First-principles data

We ran Tersoff (force field) on the (110) surface of ZnO [F-43m] (8.1 Å film) and found that its E<sub>surf</sub> is 0.65 J m⁻². When the (100) O<sub>4</sub>SiSn surface [P2<sub>1</sub>] (d<sub>slab</sub> = 13.9 Å) is calculated with PBE+D3(BJ), the electron affinity χ is 5.45 eV.